We ran rev-vdW-DF2 on the transition state for diffusion of B into the TiN(100) surface (B at 1.4 at./nm², between its strongest binding sites on the surface and within 2.15 Å below it) (remark: magnetic, but relaxed without spin; the highest saddle may be that of a move along the surface; the saddle leads to a state with a displaced host atom) and found that its B local-mode frequency, lower of two normal to the migration path, host frozen is 728 1/cm and its higher frequency of the two B modes orthogonal to the reaction coordinate in a rigid host is 769 1/cm.